DFT results

m-hafnium dioxide, hafnium-site niobium paired with hafnium-site calcium, charge -2, spin 1/2, about C1 symmetry, nucleus: Hf with 7 O at 2.05 to 2.24 Å, 3.41 Å from the atom with the most spin by PBEsol on HSE06 geometries => net spin on the atom (in its Voronoi cell) 0.009 electrons
quartz (silicon dioxide) [P3221, #154], silicon-site zirconium paired with silicon-site phosphorus, charge 0, spin 1/2, about C1 symmetry, nucleus: Si with 4 O at 1.60 to 1.63 Å, 3.0 Å from the atom with the most spin by HSE06 (remark: this charge is never the stable one) => net spin on the atom (in its Voronoi cell) 0.004 electrons, net s spin on the atom (in its PAW sphere) 0.001 electrons, net p spin on the atom (in its PAW sphere) 0.001 electrons, net d spin on the atom (in its PAW sphere) 0.001 electrons
anatase titania [I41/amd, #141], titanium-site vanadium, charge -1, spin 1, about C2v symmetry, nucleus: V with 6 O at 1.93 to 2.07 Å, part of the defect and with the most spin by r²SCAN on HSE06 geometries => net spin on the atom (in its Voronoi cell) 1.660 electrons
zinc-blende GaP [F-43m], O on P's site next to Te on P's site, charge +1, spin 1/2, about C1 symmetry, nucleus: Ga with 4 P at 2.36 Å, 3.87 Å from the atom with the most spin, the lower in isotropic coupling's size of 2 such by DD-PBE0 on HSE06 geometries (remark: this charge is never the stable one) => net spin on the atom (in its Voronoi cell) 0.021 electrons
β-trisilicon tetranitride, silicon-site osmium, charge +1, spin 1/2, about Cs symmetry, nucleus: Si with 4 N at 1.73 to 1.75 Å, 3.26 Å from the atom with the most spin, mean of 2 alike by r²SCAN on HSE06 geometries => net spin on the atom (in its Voronoi cell) 0.008 electrons
2H-aluminium nitride, aluminum-site titanium paired with aluminum-site beryllium, charge +1, spin 1/2, about Cs symmetry, nucleus: Ti with 4 N at 1.91 Å, part of the defect, 5.0 Å from the atom with the most spin by PBEsol on HSE06 geometries => net spin on the atom (in its Voronoi cell) 0.006 electrons
monoclinic zirconium oxide, oxygen-site sulfur, charge +1, spin 1/2, on the O site with 3 Zr at a mean 2.09 Å, about C1 symmetry, nucleus: Zr with 6 O at 2.06 to 2.27 Å and 1 S at 2.45 Å, 2.45 Å from the atom with the most spin by DD-PBE0 on HSE06 geometries (remark: this charge is never the stable one) => net spin on the atom (in its Voronoi cell) 0.012 electrons
HfZrO4 [Pc], F on O's site next to Y on Hf's site, polar orthorhombic phase, Hf and Zr in alternate (001) planes, charge +1, spin 1/2, on the O site with 2 Hf and 1 Zr at a mean 2.11 Å, about C1 symmetry, nucleus: Zr with 7 O at 2.09 to 2.26 Å, 2.12 Å from the atom with the most spin by HSE06 (remark: a lower, rearranged state exists) => net spin on the atom (in its Voronoi cell) -0.010 electrons, net s spin on the atom (in its PAW sphere) -0.002 electrons, net p spin on the atom (in its PAW sphere) -0.001 electrons, net d spin on the atom (in its PAW sphere) -0.008 electrons
diamond cubic elemental silicon [Fd-3m, #227], zinc at a substitutional site paired with platinum at a substitutional site, charge -1, spin 1/2, about Cs symmetry, nucleus: Si with 1 Pt at 2.34 Å and 3 Si at 2.35 to 2.36 Å, 2.34 Å from the atom with the most spin by DD-PBE0 on HSE06 geometries (remark: sensitive to the k-mesh) => net spin on the atom (in its Voronoi cell) 0.171 electrons
zinc-blende SiGe [F-43m], Fe on Si's site, an ordered alloy, charge -2, spin 2, about Td symmetry, nucleus: Ge with 4 Si at 2.40 Å, 8.21 Å from the atom with the most spin, mean of 24 alike by HSE06 => net spin on the atom (in its Voronoi cell) -0.003 electrons, net s spin on the atom (in its PAW sphere) -0.001 electrons, net p spin on the atom (in its PAW sphere) 0.001 electrons
hexagonal lanthanum(III) oxide [P-3m1, #164], oxygen vacancy paired with lanthanum-site aluminum, charge +1, spin 1/2, on the O site with 6 La at a mean 2.73 Å, about Cs symmetry, nucleus: La with 7 O at 2.38 to 2.70 Å, 6.15 Å from the atom with the most spin by r²SCAN on HSE06 geometries => net spin on the atom (in its Voronoi cell) 0.001 electrons
hafnium orthosilicate [I41/amd, #141], interstitial hydrogen paired with hafnium-site lanthanum, charge +1, spin 1/2, about C1 symmetry, nucleus: Si with 4 O at 1.61 to 1.66 Å, 2.83 Å from the atom with the most spin by HSE06 (remark: the defect's images may have set the spin's place) => net spin on the atom (in its Voronoi cell) -0.004 electrons, net s spin on the atom (in its PAW sphere) -0.002 electrons, net p spin on the atom (in its PAW sphere) -0.003 electrons
beta-gallia [C2/m, #12], gallium-site niobium, charge +1, spin 1/2, on the Ga site with 6 O at a mean 2.00 Å, about Cs symmetry, nucleus: Nb with 6 O at 1.97 to 2.14 Å, part of the defect and with the most spin by HSE06 => net spin on the atom (in its Voronoi cell) 0.788 electrons, net s spin on the atom (in its PAW sphere) 0.009 electrons, net p spin on the atom (in its PAW sphere) 0.006 electrons, net d spin on the atom (in its PAW sphere) 0.774 electrons
4H-SiC [P63mc], P on C's site next to Ti on Si's site, 4H polytype, charge 0, spin 1/2, on the quasi-cubic site of C and the quasi-cubic site of Si, about Cs symmetry, nucleus: Ti with 4 C at 1.97 to 2.40 Å, 1 P at 2.36 Å and 1 Si at 2.63 Å, part of the defect and with the most spin by HSE06 (remark: not fully relaxed) => net spin on the atom (in its Voronoi cell) 0.720 electrons, net s spin on the atom (in its PAW sphere) 0.006 electrons, net p spin on the atom (in its PAW sphere) 0.005 electrons, net d spin on the atom (in its PAW sphere) 0.657 electrons
zinc-blende gallium(III) arsenide, gallium-site vanadium, charge -1, spin 3/2, about C3v symmetry, nucleus: Ga with 4 As at 2.42 to 2.46 Å, 3.93 Å from the atom with the most spin, mean of 3 alike by r²SCAN on HSE06 geometries => net spin on the atom (in its Voronoi cell) 0.008 electrons
germanium-I, arsenic–vacancy pair, at the measured lattice, charge 0, spin 1/2, about Cs symmetry, nucleus: Ge with 4 Ge at 2.44 to 2.49 Å, 5.85 Å from the atom with the most spin, mean of 2 alike by HSE06 (remark: probably depends on the cell's size; sensitive to the k-mesh) => net spin on the atom (in its Voronoi cell) 0.036 electrons, net s spin on the atom (in its PAW sphere) 0.003 electrons, net p spin on the atom (in its PAW sphere) 0.021 electrons
wurtzite gallium(III) nitride [P63mc, #186], gallium-site lithium paired with nitrogen-site fluorine, charge +1, spin 1/2, about Cs symmetry, nucleus: F with 1 Li at 2.07 Å and 3 Ga at 2.13 to 2.26 Å, part of the defect, 3.42 Å from the atom with the most spin by r²SCAN on HSE06 geometries => net spin on the atom (in its Voronoi cell) 0.001 electrons
tetragonal rutile stannic oxide, tin-site chromium, charge +1, spin 1/2, about D2h symmetry, nucleus: Sn with 6 O at 2.04 to 2.12 Å, 3.17 Å from the atom with the most spin, mean of 2 alike by DD-PBE0 on HSE06 geometries (remark: the ground state is unsure) => net spin on the atom (in its Voronoi cell) 0.010 electrons
tetragonal strontium titanium oxide [I4/mcm, #140], titanium-site technetium, charge -1, spin 1, about C2h symmetry, nucleus: Tc with 6 O at 1.98 to 2.02 Å, part of the defect and with the most spin by HSE06 (remark: some of the distortion may be the host's own) => net spin on the atom (in its Voronoi cell) 1.719 electrons, net s spin on the atom (in its PAW sphere) 0.006 electrons, net p spin on the atom (in its PAW sphere) 0.005 electrons, net d spin on the atom (in its PAW sphere) 1.646 electrons, net f spin on the atom (in its PAW sphere) 0.001 electrons
bixbyite In2O3 [Ia-3], Ir on In's site, charge +2, spin 1, on the In site with 6 O at a mean 2.18 Å, about Ci symmetry, nucleus: Ir with 6 O at 1.90 to 2.02 Å, part of the defect and with the most spin by r²SCAN on HSE06 geometries => net spin on the atom (in its Voronoi cell) 1.152 electrons